DFT results

PBEsol run on ordered InP0.8Sb0.2 [R3m, No. 160], -1% biaxial strain in the (0001) plane finished: lattice constant a = 4.199 Å, lattice constant c = 52.54 Å, density = 5.090 g/cm³, mean distance to the nearest neighbour = 2.563 Å, shortest distance from P to its first shell of neighbours = 2.526 Å, longest distance from P to its first shell of neighbours = 2.562 Å
MACE-MPA-0 (machine-learned potential) run on NbZrO4 [P21, No. 4] finished: volume = 11.6 Å³ per atom
PBEsol run on AlGaSc2N4 [Pmmm, No. 47], at 5 GPa finished: volume = 10.0 Å³ per atom
MACE-MPA-0+D3(BJ) (machine-learned potential) run on ordered Ga1.5Al0.5O3 [Cm, No. 8] finished: volume = 10.3 Å³ per atom
PET-MAD-S 1.6 (machine-learned potential) run on TaPdGe [P4/nmm] finished: energy of formation = -0.28 eV per atom
PBEsol run on molybdenum diselenide [Pa-3, No. 205] finished: density of states within about 0.4 eV of the Fermi level = 0.616 states/eV per atom, spin polarisation near the Fermi level = -14.60 %
PBE+U run on SrAgCrF6 [P-31c] finished: largest spin moment on one atom = 2.920 μB
PBE run on Cs2SnICl5 [I4mm], +3% biaxial strain in the (100) plane finished: hole mass (harmonic mean over directions) = 1.374 m_e, energy relative to the unstrained cell = 2.332 meV/atom, mean in-plane stress, positive in tension = 0.382 GPa